Calculations on a surface Ir atom (bonded to 9 Ir, and to O of the adsorbate; 0.1 Å above the adsorbate-free surface's top heavy atom; one of 3 alike) beside reacted N2O (split into N2 (on Ir) and O (on Ir)) on pristine Ir(111) (adsorbed at a surface density of 0.98 × 10¹⁴ per cm²) with r2SCAN ΔSCF on r2SCAN+rVV10 geometries (remark: other products may be lower) yield an Ir 4f7/2 binding energy (referenced to the Fermi level, calibrated to one measured line) of 60.57 eV, an Ir 4f7/2 relative binding energy (substrate line set to zero) of -0.24 eV, a ΔBE_initial(Ir 4f7/2) vs. substrate peak of -0.26 eV and a final-state (screening) contribution to the Ir 4f7/2 binding energy shift from the substrate line of 0.02 eV.